trigonal HfPt₂S₂Se₄ (P3m1, no. 156), at 1 GPa by HSE06+D3 → mean atomic volume 21.0 Å³/atom
trigonal Ru₄RhNi (P3m1, no. 156), at 2.5 GPa by r2SCAN → length of lattice vector a 2.676 Å, lattice constant c 12.59 Å, mass per unit volume 12.03 g/cm^3, ⟨dNN⟩ 2.579 Å, d_min(Rh–first shell) 2.639 Å, longest Rh–neighbour distance in the first coordination sphere 2.690 Å
tetragonal La₂Ir₄GaPb₃ (P4̄m2, no. 115) by LDA → mean atomic volume 21.5 Å³/atom
La4BiAs2Te (P2/m) by PBEsol → mean density of states in a window of roughly ±0.4 eV centred on EF 0.337 states/eV per atom